Computed values

With GGA-PBEsol, we obtain for tetragonal LaBiAl2O6 (P4_2/mcm) (remark: doubtful: it includes the strain energy of another functional's geometry) a total energy with respect to the I-42m-ordered phase of 2.495 meV/atom.